Task: estimate the GLLB-SC result for Ba2ScNbO6 (P4/mmm) (under uniaxial strain of +1% in the [110] direction).
Answer: computed smallest direct gap 2.330 eV